We ran r2SCAN-D4//ωB97X-D3(BJ) on the gas-phase dissociative ionization e⁻ + RhClBr2 → RhBr2 + Cl⁺ + 2 e⁻ (remark: not checked against measurements; a ground state's spin is unsure) and found that its reaction threshold energy from thermochemistry at 0 K is 15.45 eV.
When the gas-phase dissociative electron attachment e⁻ + SiEt(OMe)2 → Si(OMe)2 + C2H5⁻ is calculated with ωB97M-V//ωB97X-D3(BJ) (remark: not checked against measurements), the reaction threshold energy from thermochemistry at 0 K is 1.62 eV.
We ran ωB97M-V//ωB97X-D3(BJ) on the gas-phase dissociative ionization e⁻ + RuCpMe → RuCp + CH3⁺ + 2 e⁻ (remark: not checked against measurements) and found that its reaction threshold energy from thermochemistry at 0 K is 12.61 eV.
We ran ωB97M-V//ωB97X-D3(BJ) on the electron-induced cleavage of a free C2F5Br molecule into neutral CF2Br, the CF3⁺ fragment ion and 2 outgoing electrons (parent molecule: bromopentafluoroethane) and found that its reaction threshold energy from thermochemistry at 0 K is 12.91 eV.